Simulation summary

When ilmenite-type MgSnO3 (space group R-3) is calculated with DD-r2SCANH with spin-orbit coupling, the offset of the lowest direct gap above the band gap computed with DD-r²SCANH is 0.21 eV.
We ran DD-r2SCANH with spin-orbit coupling on InAlCl4 (space group I41/a) and found that its offset of the lowest direct gap above the band gap computed with DD-r²SCANH is 0.04 eV.
We ran DD-r2SCANH with spin-orbit coupling on LaAs2 (space group Cc) and found that its offset of the lowest direct gap above the band gap computed with DD-r²SCANH is 0.21 eV.
When tetragonal SrTiN₂ (space group P4/nmm, #129) is calculated with DD-r2SCANH with spin-orbit coupling, the offset of the lowest direct gap above the band gap computed with DD-r²SCANH is 0.00 eV.
We ran DD-r2SCANH with spin-orbit coupling on triclinic Sr₃CaSi₂S₈ (space group P1, #1) and found that its offset of the lowest direct gap above the band gap computed with DD-r²SCANH is 0.18 eV.
When BaSb2O6 (space group P-31m) is calculated with DD-r2SCANH with spin-orbit coupling, the offset of the lowest direct gap above the band gap computed with DD-r²SCANH is 0.07 eV.
When monoclinic thallous selenite (space group Cm, #8) is calculated with DD-r2SCANH with spin-orbit coupling, the offset of the lowest direct gap above the band gap computed with DD-r²SCANH is 0.00 eV.
When tetragonal calcium hydride iodide (space group P4/nmm, #129) is calculated with DD-r2SCANH with spin-orbit coupling, the offset of the lowest direct gap above the band gap computed with DD-r²SCANH is 0.40 eV.
We ran DD-r2SCANH on monoclinic BeCN₂ (space group Pc, #7) and found that its offset of the lowest direct gap above the band gap computed with DD-r²SCANH is 0.00 eV.
When double perovskite Sr₂ZnTeO₆ (space group I4/m, #87) is calculated with DD-r2SCANH with spin-orbit coupling, the offset of the lowest direct gap above the band gap computed with DD-r²SCANH is 0.05 eV.
We ran DD-r2SCANH with spin-orbit coupling on tetragonal silver mercuric iodide (space group P4̄2m, #111) and found that its offset of the lowest direct gap above the band gap computed with DD-r²SCANH is 0.00 eV.
When monoclinic Cs₂CaSiO₄ (space group P2₁/m, #11) is calculated with DD-r2SCANH with spin-orbit coupling, the offset of the lowest direct gap above the band gap computed with DD-r²SCANH is 0.00 eV.
We ran DD-r2SCANH with spin-orbit coupling on monoclinic Cs₂BaCeO₄ (space group C2/m, #12) and found that its offset of the lowest direct gap above the band gap computed with DD-r²SCANH is 0.13 eV.
We ran DD-r2SCANH with spin-orbit coupling on trigonal yttrium oxide fluoride and found that its offset of the lowest direct gap above the band gap computed with DD-r²SCANH is 0.00 eV.
We ran DD-r2SCANH with spin-orbit coupling on rhombohedral cesium dibromoiodate(I) (space group R3̄m, #166) and found that its offset of the lowest direct gap above the band gap computed with DD-r²SCANH is 0.27 eV.
We ran DD-r2SCANH with spin-orbit coupling on trigonal Ca₂PbBr₆ (space group P3̄1m, #162) and found that its offset of the lowest direct gap above the band gap computed with DD-r²SCANH is 0.07 eV.
We ran DD-r2SCANH with spin-orbit coupling on rhombohedral BaTh(BO₃)₂ (space group R3̄, #148) and found that its offset of the lowest direct gap above the band gap computed with DD-r²SCANH is 0.00 eV.
We ran DD-r2SCANH with spin-orbit coupling on monoclinic BiCl₂F (space group P2₁/m, #11) and found that its offset of the lowest direct gap above the band gap computed with DD-r²SCANH is 0.17 eV.
We ran DD-r2SCANH with spin-orbit coupling on alpha-uranic oxide (space group P3̄m1, #164) and found that its offset of the lowest direct gap above the band gap computed with DD-r²SCANH is 0.31 eV.
We ran DD-r2SCANH with spin-orbit coupling on Sn3(BO3)2 (space group R-3c) and found that its offset of the lowest direct gap above the band gap computed with DD-r²SCANH is 0.14 eV.
We ran DD-r2SCANH with spin-orbit coupling on tetragonal Cs₃NbF₈ (space group I4̄2m, #121) and found that its offset of the lowest direct gap above the band gap computed with DD-r²SCANH is 0.01 eV.
When orthorhombic GaAlBr₂Cl₂ (space group Fmm2, #42) is calculated with DD-r2SCANH with spin-orbit coupling, the offset of the lowest direct gap above the band gap computed with DD-r²SCANH is 0.07 eV.
When Ba2PbO3 (space group Cm) is calculated with DD-r2SCANH with spin-orbit coupling, the offset of the lowest direct gap above the band gap computed with DD-r²SCANH is 0.24 eV.
We ran DD-r2SCANH with spin-orbit coupling on cubic Ba₂ScSbO₆ (space group Fm3̄m, #225) and found that its offset of the lowest direct gap above the band gap computed with DD-r²SCANH is 0.06 eV.